Simulation summary

HLE16 gives delafossite AgAlO2 (R-3m) (+1.5% uniaxial strain along [11-20], other dimensions held) a mean electron effective mass of 0.48 electron masses. HSE06 gives As1 Ba2 Bi2 Ca2 P1 Zn2 (Cm) (under 6 GPa) a volume of 26.4 Å³ per atom. PET-OMat-S (machine-learned potential) predicts that K4Mg2SnSi (Amm2) has a formation energy of -0.06 eV per atom. r2SCAN predicts that As1 Cu3 Se4 (P-43m) (uniaxially strained by -2% along [001]) has a density of states within about 0.2 eV of the Fermi level of 0.370 states/eV per atom, an energy relative to the unstrained cell of 1.246 meV/atom and a uniaxial stress, positive in tension of -0.826 GPa. HSE06 predicts that Mo3 Nb3 W2 (Immm) has a calculated band gap of 0.00 eV. GAM predicts that 1T-TiSe2 (4 GPa, 1T-type octahedral starting geometry) has a density of states within about 0.2 eV of the Fermi level of 0.336 states/eV per atom and a mean Fermi velocity of 4.022 10⁵ m/s. HSE12 gives S1 Ti1 (P-6m2) a density of states within about 0.2 eV of the Fermi level of 0.083 states/eV per atom. SevenNet-0 (machine-learned potential) gives Co1 Ru7 (Fm-3m) a lowest optical phonon at the zone centre (negative if imaginary) of -98.42 cm⁻¹. r2SCAN predicts that Fe4 Si3 Ti1 (P4/mmm) has a volume of 10.7 Å³ per atom. HSE06 gives As1 Sc1 Ti2 (Cmcm) (in the unit cell of ScZr2As) a calculated band gap of 0.00 eV. MS2 predicts that Co1 Ni5 (C2/m) has a net magnetic moment of 0.89 μB per atom. HSE06 predicts that In1 Li1 Nb1 Rh1 (F-43m) has a volume of 15.5 Å³ per atom. RPA@PBEsol predicts that Al4 Co1 Mn1 Ni2 (P4/mmm) (remark: doubtful: it includes the strain energy of another functional's geometry) has a formation energy of -0.45 eV per atom. SOGGA predicts that SbNiH6 (R-3) (at 3 GPa) has a calculated band gap of 0.00 eV. HSE06+D3 predicts that CH4N2S (Pmc21) (under 2 GPa) has a calculated band gap of 4.35 eV. r2SCAN+rVV10 predicts that InB4P3N2 (R3m) has a volume of 11.2 Å³ per atom.